Compound; Space group; Theory; Result
Fe4 Pd1 Pt5; P4/mmm, tetragonal; r²SCAN; "average volume of iron atoms by Bader partitioning 10.0 Å³; average volume of palladium atoms by Bader partitioning 14.4 Å³; average volume of platinum atoms by Bader partitioning 17.5 Å³"
Sc4B3C4; Cmmm; r²SCAN; "average volume of scandium atoms by Bader partitioning 9.5 Å³; average volume of boron atoms by Bader partitioning 7.4 Å³; average volume of carbon atoms by Bader partitioning 15.9 Å³"